Computed values

trigonal ordered W<sub>0.5</sub>Mo<sub>0.5</sub>Se<sub>2</sub> in No. 164, phosphorus substituting for selenium (P<sub>Se</sub>) (site 1 of 4), 1/24 substitution by PBE+D3(BJ) => lattice constant a 3.280 Å, lattice constant c 25.29 Å, mean distance from the doped site to its 3 nearest neighbours 2.413 Å, change in volume per atom -0.835 %
trigonal TaSi<sub>5</sub>C<sub>6</sub> in No. 156 by DFT-r2SCAN => lattice constant a 3.119 Å, lattice constant c 15.64 Å
MgZnO2 in C2/m by DFT (LDA) => lattice constant a 9.972 Å, lattice constant b 7.745 Å, lattice constant c 6.434 Å
TlPb in R-3m by DFT (LDA) => lattice constant a 3.414 Å, lattice constant c 16.57 Å, density 12.26 g/cm³, mean distance to the nearest neighbour 3.393 Å, shortest distance between two atoms 3.393 Å
orthorhombic In<sub>3</sub>GaSbBi<sub>3</sub> in No. 25 by rev-vdW-DF2 => lattice constant a 4.874 Å, lattice constant b 4.885 Å, lattice constant c 9.729 Å
tetragonal NbMoRu<sub>2</sub> in No. 123, manganese substituting for niobium (Mn<sub>Nb</sub>), 1/8 substitution by DFT-PBEsol => lattice constant a 2.820 Å, lattice constant c 7.390 Å, mean distance from the doped site to its 12 nearest neighbours 2.675 Å, change in volume per atom -1.420 %
GaP in R-3m by DFT-PBE => lattice constant a 3.882 Å, lattice constant c 19.30 Å, density 3.983 g/cm³, mean distance to the nearest neighbour 2.311 Å, shortest distance between two atoms 2.219 Å; vs experiment: GaP (F-43m): density = 4.14 g/cm³
monoclinic Cd<sub>3</sub>Hg<sub>3</sub>STe<sub>5</sub> in No. 8, gold substituting for mercury (Au<sub>Hg</sub>) (site 1 of 3), 1/9 substitution by DFT-PBEsol => lattice constant a 16.77 Å, lattice constant b 4.477 Å, lattice constant c 10.75 Å, mean distance from the doped site to its 4 nearest neighbours 2.652 Å, change in volume per atom -1.072 %
Ba2ZrTiO6 in Fm-3m by DFT (LDA) => lattice constant a 8.104 Å
trigonal Sn<sub>3</sub>Se<sub>2</sub>Te in No. 164, bromine substituting for tellurium (Br<sub>Te</sub>), 1/4 substitution by DFT-PBE => lattice constant a 4.389 Å, lattice constant c 10.65 Å, mean distance from the doped site to its 6 nearest neighbours 3.238 Å, change in volume per atom 1.054 %
ordered Bi<sub>2</sub>Se<sub>0.5</sub>Te<sub>2.5</sub>, 2D form by DFT-PBEsol => lattice constant a 4.294 Å, lattice constant b 7.440 Å, height between the outermost atoms 7.503 Å
trigonal Pt<sub>3</sub>S<sub>2</sub>Se<sub>4</sub> in No. 156, antimony substituting for sulfur (Sb<sub>S</sub>) (site 1 of 2), 1/8 substitution by r2SCAN+D3(BJ) => lattice constant a 3.700 Å, lattice constant c 15.16 Å, mean distance from the doped site to its 3 nearest neighbours 2.637 Å, change in volume per atom -0.758 %
Fe<sub>3</sub>Co<sub>2</sub>, (0001)-oriented film, film thickness ~8 Å, {111}-oriented with respect to the parent cubic axes by DFT-PBE => lattice constant a 4.019 Å, mean distance to the nearest neighbour 2.365 Å, height between the outermost atoms 7.017 Å
Janus PtSSe in P3m1 by PBE+D3(BJ) => lattice constant a 3.679 Å, lattice constant c 4.692 Å, density 9.242 g/cm³, mean distance to the nearest neighbour 2.453 Å, mean spacing of the layers 4.692 Å
monoclinic TaNb<sub>2</sub>N<sub>3</sub> in No. 8, tungsten substituting for tantalum (W<sub>Ta</sub>) (site 1 of 2), 25% W doping by DFT-PBE => lattice constant a 10.70 Å, lattice constant b 2.911 Å, lattice constant c 8.715 Å, mean distance from the doped site to its 6 nearest neighbours 2.205 Å, change in volume per atom -0.536 %
trigonal ordered Sn<sub>0.125</sub>Si<sub>0.875</sub> in No. 156, aluminum substituting for tin (Al<sub>Sn</sub>), 1/4 substitution by DFT-PBEsol => lattice constant a 3.885 Å, lattice constant c 13.04 Å, mean distance from the doped site to its 4 nearest neighbours 2.411 Å, change in volume per atom -1.210 %